formula; symmetry; case; theory; remark; result; measured
AsTe; Fm-3m; -1% biaxial strain in the (001) plane; DFT-PBE; -; "DOS within ~0.2 eV of EF 0.508 states/eV per atom; mean Fermi speed 15.10 10⁵ m/s"; -
rutile titanium dioxide; P4₂/mnm; -; DFT (LDA); -; computed smallest direct gap 1.885 eV; smallest direct gap = 3.2 eV (rutile)
SnCd₂SiO₆; Fm3̄m; -; MACE-MPA-0 (machine-learned potential); -; bulk modulus B0 188 GPa; -
strontium lanthanum gallate (SrLaGaO₄); I4mm; +0.75% isotropic strain within the (110) plane; PBE+D3; -; "strain energy per atom 1.143 meV/atom; ⟨σ∥⟩ (tension positive) 1.977 GPa"; -
Cu₁₂CoLa; Fm3̄c; -; DFT-PBE; -; net magnetic moment μ 0.00 μB per atom; -
In2Ga2Sb3P; R3m; +4.5% uniaxial strain along [11-20], other dimensions held; DFT (LDA); -; computed electronic band gap 0.00 eV; -
TiCo2Al; P4/mmm; -2.4% uniaxial strain along [001]; DFT-PBEsol; -; "lattice parameter a 2.951 Å; lattice constant c 5.474 Å; mass density 6.712 g/cm3; mean nearest-neighbour (NN) spacing 2.495 Å; shortest Ti–neighbor distance in the first coordination shell 2.495 Å; maximum first-shell bond length around titanium 2.951 Å"; -
ScInN2; Cm; -; DFT-PBE; -; conduction-band effective mass 0.49 mₑ; -
Al₆NiRh₂Ru₃; Immm; -; DFT-PBE; -; computed electronic band gap 0.00 eV; -
MoReO₆; Cmmm; -1.5% isotropic strain within the (100) plane; DFT-r2SCAN; doubtful; DOS within ~0.4 eV of EF 0.211 states/eV per atom; -
tetragonal PbTiO3; P4mm; +2.4% biaxial strain in the (001) plane; GW (G0W0 from PBE); -; computed electronic band gap 3.30 eV; -
γ-GaSe; R3m; -; r2SCAN+D3(BJ); -; formation energy -0.68 eV/atom; GaSe (phase not stated): formation enthalpy = -35 kcal/mol, or -0.759 eV/atom (298 K, combustion calorimetry)